Computed values

Q: What does LAK on r²SCAN geometries give for a metal with a share of the trapped electrons at an O vacancy holding one H (charge -1; with two electrons trapped on metals) in a-InGaZnO (In:Ga:Zn = 2:1:2) (remark: such values missed their lab check, which had only other elements; a learned potential made the glass; most sites may ionize in a larger cell; some sites aren't minima in HSE06; some sites include a lasting rearrangement of the glass; most sites are probably less stable than at charge +1)?
A: The mean ¹¹⁵In abs(C_Q), 3 sites bonded to 4 O and 1 H is 235 MHz and the 5-site mean of the magnitude of C_Q = eQV_zz/h for In-115 bound to 5 O is 252 MHz.

Q: What does DFT (r2SCAN) give for a missing Te atom adjacent to substitutional In on the Cd site in cadmium(II) telluride (charge +1)?
A: The mean Bader charge on 3 Te atoms at 3.8 Å from the defect centre is -0.62 e, the mean Bader charge on 3 Cd atoms at 3.9 Å from the defect centre is 0.56 e, the mean Bader charge on 6 Te atoms at 4.8 Å from the defect centre is -0.58 e and the mean Bader charge on 3 Te atoms at 5.5 Å from the defect centre is -0.59 e.